Au1 Cl6 Cs2 P1 in P4/mmm; PBEsol; mass per unit volume 4.424 g/cm³; nearest-neighbor distance averaged over all atoms 2.654 Å; length of lattice vector a 4.955 Å; c 10.80 Å; average nearest-neighbor distance at the 6-coordinate P site 2.441 Å
Au3Cu3In2Sn in P3m1; PBE; mass per unit volume 10.64 g/cm³; nearest-neighbor distance averaged over all atoms 2.664 Å; length of lattice vector a 4.432 Å; c 10.36 Å; average nearest-neighbor distance at the 10-coordinate Cu site 2.842 Å
HfSiCSn in Pmm2; PBE; mass per unit volume 7.548 g/cm³; nearest-neighbor distance averaged over all atoms 2.183 Å; length of lattice vector a 3.061 Å; length of lattice vector b 3.253 Å; c 7.453 Å; average nearest-neighbor distance at the 2-coordinate Hf site 2.813 Å
Ca2 O6 Ti1 Zr1 in Pmm2; PBE; mass per unit volume 3.788 g/cm³; nearest-neighbor distance averaged over all atoms 2.003 Å; length of lattice vector a 3.894 Å; length of lattice vector b 7.743 Å; average nearest-neighbor distance at the 12-coordinate Ca site 2.857 Å
Al10 Re1 Ta1 in P312; PBEsol; mass per unit volume 5.748 g/cm³; nearest-neighbor distance averaged over all atoms 2.730 Å; length of lattice vector a 4.901 Å; c 8.846 Å; average nearest-neighbor distance at the 12-coordinate Re site 2.770 Å
TaW2Nb in F-43m; PBEsol; mass per unit volume 16.19 g/cm³; nearest-neighbor distance averaged over all atoms 2.775 Å; length of lattice vector a 6.408 Å; average nearest-neighbor distance at the 8-coordinate Nb site 2.775 Å
S3 Se5 W4 in Cm, Cm atomic arrangement with 40% mixed pairs; r²SCAN+D3(BJ); mass per unit volume 8.683 g/cm³; nearest-neighbor distance averaged over all atoms 2.458 Å; length of lattice vector a 26.27 Å; length of lattice vector b 3.249 Å; c 5.626 Å; conventional unit cell angle β 102.4 °
Cd1 Pd1 Y1 in F-43m; PBE; mass per unit volume 6.871 g/cm³; nearest-neighbor distance averaged over all atoms 2.891 Å; length of lattice vector a 6.676 Å; average nearest-neighbor distance at the 4-coordinate Cd site 2.891 Å
O5 V1 W1 in I4mm; PBE; mass per unit volume 4.418 g/cm³; nearest-neighbor distance averaged over all atoms 1.831 Å; length of lattice vector a 5.130 Å; c 8.993 Å; average nearest-neighbor distance at the 5-coordinate V site 1.836 Å
In1 Li1 Se1 in C2/m; PBEsol; mass per unit volume 4.286 g/cm³; nearest-neighbor distance averaged over all atoms 2.536 Å; length of lattice vector a 6.510 Å; length of lattice vector b 8.735 Å; c 10.98 Å; conventional unit cell angle β 94.84 °
Nb1 Ni2 Zr1 in Pm; PBEsol; mass per unit volume 8.267 g/cm³; nearest-neighbor distance averaged over all atoms 2.552 Å; length of lattice vector a 3.164 Å; length of lattice vector b 3.961 Å; c 5.077 Å; conventional unit cell angle β 107.8 °
Fe1 Mn3 in Pmmm; PBEsol (remark: doubtful); mass per unit volume 8.963 g/cm³; nearest-neighbor distance averaged over all atoms 2.422 Å; length of lattice vector a 2.434 Å; length of lattice vector b 3.442 Å; c 4.879 Å; average nearest-neighbor distance at the 12-coordinate Mn site 2.437 Å
Fe2 Mn1 Pd3 in P4/mmm; PBE; mass per unit volume 9.456 g/cm³; nearest-neighbor distance averaged over all atoms 2.689 Å; length of lattice vector a 2.769 Å; c 11.13 Å; average nearest-neighbor distance at the 12-coordinate Pd site 2.721 Å
Ag1 Nb1 S3 in R3, R3 atomic arrangement with 50% mixed pairs; PBEsol; mass per unit volume 5.025 g/cm³; nearest-neighbor distance averaged over all atoms 2.395 Å; length of lattice vector a 6.230 Å; c 35.04 Å
CdTiH3F3 in Pmmm; PBEsol; mass per unit volume 3.047 g/cm³; nearest-neighbor distance averaged over all atoms 1.844 Å; length of lattice vector a 3.641 Å; length of lattice vector b 3.820 Å; c 8.631 Å; average nearest-neighbor distance at the 6-coordinate Ti site 1.852 Å
In5Sb4As in R3m; LDA; mass per unit volume 5.820 g/cm³; nearest-neighbor distance averaged over all atoms 2.739 Å; length of lattice vector a 4.511 Å; c 55.19 Å; average nearest-neighbor distance at the 4-coordinate Sb site 2.782 Å
L12 AuAg3 in Pm-3m; PBEsol; mass per unit volume 12.95 g/cm³; nearest-neighbor distance averaged over all atoms 2.868 Å; length of lattice vector a 4.057 Å; minimum distance from Au to any other atom 2.868 Å
Ge1 Ni6 Si1 Ta1 in P-6; PBEsol; mass per unit volume 9.982 g/cm³; nearest-neighbor distance averaged over all atoms 2.389 Å; length of lattice vector a 6.740 Å; c 2.680 Å; mean first-shell distance at the Ni site 2.549 Å
InTe (indium(II) telluride) in C2/m; PBE+D3(BJ); mass per unit volume 6.656 g/cm³; nearest-neighbor distance averaged over all atoms 2.868 Å; length of lattice vector a 12.33 Å; length of lattice vector b 4.441 Å; c 4.705 Å; conventional unit cell angle β 110.1 ° [expt.: InTe (tetragonal, I4/mcm): density 6.29 g/cm³]
Na2CoFeO4 in P-3m1; PBE; mass per unit volume 4.521 g/cm³; nearest-neighbor distance averaged over all atoms 2.101 Å; length of lattice vector a 2.982 Å; c 10.72 Å; average nearest-neighbor distance at the 6-coordinate Fe site 2.064 Å
Al6 Co1 Ni3 in P3m1; PBEsol; mass per unit volume 4.906 g/cm³; nearest-neighbor distance averaged over all atoms 2.410 Å; length of lattice vector a 3.988 Å; c 9.751 Å; average nearest-neighbor distance at the 11-coordinate Ni site 2.527 Å
AgNiP in Pnma; PBE; mass per unit volume 7.739 g/cm³; nearest-neighbor distance averaged over all atoms 2.432 Å; length of lattice vector a 6.492 Å; length of lattice vector b 3.896 Å; c 6.704 Å; average nearest-neighbor distance at the 13-coordinate Ag site 2.847 Å
HfZr3S8 in P-43m; PBE; mass per unit volume 4.742 g/cm³; nearest-neighbor distance averaged over all atoms 2.549 Å; length of lattice vector a 6.284 Å; average nearest-neighbor distance at the 2-coordinate S site 2.625 Å
vacancy-ordered double perovskite cesium titanium(IV) chloride; PBEsol; mass per unit volume 3.293 g/cm³; nearest-neighbor distance averaged over all atoms 2.626 Å; average nearest-neighbor distance at the 6-coordinate Ti site 2.344 Å [expt.: density 3.28 g/cm³ (298 K)]
Al1 Bi2 O6 Ti1 in P4/mmm; r2SCAN; mass per unit volume 8.527 g/cm³; nearest-neighbor distance averaged over all atoms 2.071 Å; length of lattice vector a 5.432 Å; c 3.885 Å; average nearest-neighbor distance at the 6-coordinate Ti site 1.948 Å
Co3 Cu4 Ti1 in P3m1; PBEsol; mass per unit volume 8.649 g/cm³; nearest-neighbor distance averaged over all atoms 2.476 Å; length of lattice vector a 2.508 Å; c 16.87 Å; average nearest-neighbor distance at the 12-coordinate Ti site 2.620 Å
Cl1 K2 N1 in P-6m2; PBE; mass per unit volume 1.756 g/cm³; nearest-neighbor distance averaged over all atoms 2.649 Å; length of lattice vector a 4.604 Å
Al1 Ce1 Ni4 in Cmmm; PBE; mass per unit volume 7.704 g/cm³; nearest-neighbor distance averaged over all atoms 2.515 Å; length of lattice vector a 5.064 Å; length of lattice vector b 8.384 Å; c 4.081 Å; average nearest-neighbor distance at the 8-coordinate Al site 2.470 Å
Al2 As1 Ga1 Sb2 in P3m1; PBE; mass per unit volume 4.388 g/cm³; nearest-neighbor distance averaged over all atoms 2.587 Å; length of lattice vector a 4.292 Å; c 10.49 Å; average nearest-neighbor distance at the 4-coordinate Sb site 2.662 Å
Hg3 Pb3 S1 Te5 in Pmmm; r2SCAN; mass per unit volume 8.624 g/cm³; average nearest-neighbor distance at the 6-coordinate Hg site 3.124 Å
Ge1 O1 S1 in P4/nmm; PBE+D3(BJ); mass per unit volume 4.941 g/cm³; nearest-neighbor distance averaged over all atoms 2.264 Å; length of lattice vector a 3.346 Å; c 7.247 Å; average nearest-neighbor distance at the 4-coordinate Ge site 2.026 Å
Au2 In1 in P6_3/mmc; PBE; mass per unit volume 14.29 g/cm³; nearest-neighbor distance averaged over all atoms 2.834 Å; length of lattice vector a 4.859 Å; c 5.782 Å; mean first-shell distance at the Au site 3.071 Å